r²SCAN predicts that NbSi2N4 (P63/mmc) has a K0 of 106 GPa.
r²SCAN predicts that PbTi9Si2C6 (P-3m1) has a K0 of 177 GPa.
r2SCAN+U gives the chromium oxide Cr3O8 (P-3) a K0 of 19 GPa.
r²SCAN gives the Fe-Ru compound FeRu3 (P-6m2) a K0 of 271 GPa.